DFT results

We ran r2SCAN+rVV10 on Se8SrZr4 in R-3m and found that its energy of formation is -1.70 eV per atom. We ran DFT-r2SCAN on LiNaO3Pt in P21/m and found that its energy of formation is -1.34 eV per atom. When AcCoNbO6 in C2 is calculated with r2SCAN+U, the energy of formation is -2.59 eV per atom. We ran DFT-r2SCAN on YPd7As2 in I4/mmm and found that its energy of formation is -0.60 eV per atom.